Calculations on Na3TaS2Se2 (space group Fmm2) with r²SCAN yield a ΔEf of -1.26 eV per atom.
With rVV10, we obtain for Sc3AsS2Se4 (space group Cm) (+2.25% uniaxial strain along [010]) a V/N of 23.6 Å³/atom.